Calculated properties

MnAlSi (space group Pnma), (010) surface, 9.1 Å film | SCAN+rVV10 (remark: doubtful: it includes the strain energy of another functional's geometry) | surface energy γ 2.5 J m⁻²
L12 MnNi₃ (space group Pm-3m), Sn incorporated on the Ni sublattice, substituted fraction x = 1/24 | r²SCAN (remark: doubtful) | substitution energy E_sub 0.3 eV
Ba3GeO5 (space group P-43m), Ga substituting for Ge, 1 in 4 | r²SCAN | total magnetic moment per cell 1 μ_B | largest atomic spin magnetic moment 0.249 μ_B
TaAu₅ (space group P4/mmm) | PET-OMAD-S (machine-learned potential) | ΔHf -0.1 eV/atom
Ba3RuSb2O6 (space group P-3m1) | PBEsol+DMFT | largest screened d-shell local moment in the paramagnetic phase 0.017 μ_B | largest equal-time local magnetic moment of any d shell 0.987 μ_B | mass enhancement factor 1.030
Rb2KTcO4 (space group I-4), (100) surface, 9.5 Å film | HSE | calculated min. direct gap 1.593 eV
ordered GaTe₀.₃₇₅Se₀.₆₂₅ (space group P3m1) | HSE06+D3(BJ) (remark: doubtful: it includes the strain energy of another functional's geometry) | ΔHf -0.5 eV/atom
LaMn₂Al₂C (space group P4/mmm), neutral C antisite on the Al site, supercell of 24 atoms | LDA | mean density of states in a window of roughly ±0.4 eV centred on EF 0.641 states/eV per atom | spin polarization near the Fermi level -17.39 % | total magnetic moment per cell 7.193 μ_B | largest atomic spin magnetic moment 1.304 μ_B
BaLiBiTe3 (space group P21/m) | MACE-MPA-0 (machine-learned potential) | cell volume per atom 36 Å³ per atom
Ba₂MnB₂O₆ (space group C2/m) | PBEsol+DMFT (remark: not the ground state) | calculated energy band gap 4.9 eV
Mg₃Ir₂RhIn₃ (space group P-62m) | SevenNet-0 (machine-learned potential) | stiffness matrix element C44 22.76 GPa | ν_VRH 0.373 | longitudinal wave speed cL in a polycrystal 3.782 km/s | polycrystalline shear wave velocity 1.702 km/s | Debye temperature ΘD from the average sound velocity 217.3 K
Mn₅BeTe₆ (space group Cm) | r²SCAN (remark: not the ground state) | longitudinal wave speed cL in a polycrystal 3.686 km/s | polycrystalline shear wave velocity 1.784 km/s | Debye temperature ΘD from the average sound velocity 191.0 K
V₅Ru₆Si(010) surface (space group Cmmm), 12.7 Å slab | HSE (remark: doubtful: it includes the strain energy of another functional's geometry) | surface energy γ 2.7 J m⁻²
AuCuSn2 (space group P-1), Sb substituting for Sn (site 3 of 3), 1 in 12 | r²SCAN | lattice parameter along the a axis 4.283 angstrom | unit-cell parameter b 5.263 angstrom | lattice parameter c 11.26 angstrom | doped-site bond distance d_avg, averaged over the 6 nearest neighbours 2.806 angstrom | change in average atomic volume 0.493 %
Ge₂Si₂C(010) surface (space group Cm), 7.2 Å slab | HSE | calculated min. direct gap 0.720 eV
Pb2SeO4F2 (space group C2/c), (110) surface, 8.7 Å film | HISS | calculated min. direct gap 5.767 eV
Au₈Ga₃Sn₂ (space group C2/m) | GGA-PBEsol | lowest zone-centre optic mode frequency (negative when imaginary) 31.57 1/cm
VMo₄GeSi₂(101) surface (space group I4/mcm), 6.5 Å slab | HSE | mean density of states in a window of roughly ±0.2 eV centred on EF 0.459 states/eV per atom
Y4Si3 (space group I-43d), neutral O interstitial, 28-atom cell | r²SCAN (remark: doubtful: the average over energy may be far from the value at the Fermi level itself, and can even change the other way) | mean density of states in a window of roughly ±0.4 eV centred on EF 0.322 states/eV per atom
Ni₃Co (space group P6₃/mmc) | WC | calculated energy band gap 0.0 eV
V₃Pd₂ (space group I4/mmm), neutral Pd vacancy, 25-site supercell, μ_V at the V-rich limit | HSE (remark: doubtful: it includes the strain energy of another functional's geometry) | E_f 1.6 eV
LaPtGe3 (space group P2/m) | r²SCAN | ΔHf -0.8 eV/atom
Ti₆NbMoC₄ (space group R3m), neutral Nb antisite on the Ti site (site 2 of 2), supercell size: 24 atoms, reference: pure elements | r²SCAN+SOC (remark: doubtful: it includes the strain energy of another functional's geometry) | E_f 0.4 eV
CsRbRuCl₄Br₂ (space group I-4m2) | GGA-PBEsol | mean density of states in a window of roughly ±0.4 eV centred on EF 0.454 states/eV per atom | spin polarization near the Fermi level -88.23 % | modulus of rigidity (Hill average) 6.53 GPa | E_VRH 16.73 GPa | max. Γ phonon freq. (computed cell) 321.1 1/cm | largest atomic spin magnetic moment 1.303 μ_B
Fe₇Ni (space group R-3m), neutral Fe vacancy (site 2 of 4), supercell of 32 atoms | r²SCAN | mean density of states in a window of roughly ±0.4 eV centred on EF 0.571 states/eV per atom | spin polarization near the Fermi level -54.04 % | total magnetic moment per cell 77.25 μ_B | largest atomic spin magnetic moment 3.070 μ_B
Cd₂Hg₂STe₃ (space group P3m1) | vdW-DF3-opt1 | calculated HOMO-LUMO energy gap ΔEHL 0.000 eV
K₂NbSnO₆ (space group Fm-3m), Bi incorporated on the Nb sublattice, substituted fraction x = 1/4 | OFR2 (remark: doubtful: it includes the strain energy of another functional's geometry) | substitution energy E_sub 7.9 eV
Ga₂Al₃As₄Sb (space group Imm2) | HSE | ΔHf -0.5 eV/atom
MgTiCuIn (space group P4mm) | GGA-PBEsol | bulk modulus 82 GPa
Ga₅AlP₅Sb (space group Pmm2), N incorporated on the P sublattice (site 2 of 5), substituted fraction x = 1/20 | GGA-PBEsol | calculated maximum bandgap in the neighbourhood of the Fermi energy 0.308 eV | calculated HOMO-LUMO energy gap ΔEHL 0.308 eV
SrIn2Bi, (100) film, about 10 Å thick (on the ordered crystal's own axes), with Ga for the outermost In | r²SCAN | work function 3.5 eV
LaPtPdIn(10-10) surface (space group P6₃mc), 4.0 Å slab | GGA-PBEsol | work function 3.3 eV